| Formula | Symmetry | Case | Theory | Remark | Formation energy per atom [eV/atom] |
|---|---|---|---|---|---|
| hexagonal Nb3Zr3GeSi2 | P-62m | - | AM05 | doubtful: it includes the strain energy of another functional's geometry | -0.53 |
| tetragonal HfNi2Cu | I4/mmm | - | mBEEF | doubtful: it includes the strain energy of another functional's geometry | -0.39 |
| Hf3Ta2S2Se8 | Cm | sheet, 1 layer | SG4 | doubtful: it includes the strain energy of another functional's geometry | -1.14 |
| tetragonal Y3CuZn2 | P4/mmm | - | LDA | doubtful: it includes the strain energy of another functional's geometry | -0.29 |